DFT results

Ta3Ir2PdGaAl2 (Amm2) | MS-PBEl | reflectance at 589 nm 52.44 % | 589 nm refractive index 4.000 | extinction coefficient k at 589 nm 2.940 | 193 nm refractive index 1.641 | extinction coefficient k at 193 nm 2.554
La2NiIn4Ge2 (I4/mmm) | MACE-MPA-0 (machine-learned potential) | wavenumber of the lowest-lying optical phonon at the Brillouin zone centre (negative if imaginary) 44.61 cm^-1